Formula	Space group	System	Theory	Density of states within about 0.2 eV of the Fermi level [states/eV per atom]	Energy relative to the unstrained cell [meV/atom]	Mean in-plane stress, positive in tension [GPa]
AlCo2Si2	#164	biaxially strained by +1.5% in the (10-10) plane	HSE12s	0.218	7.362	6.542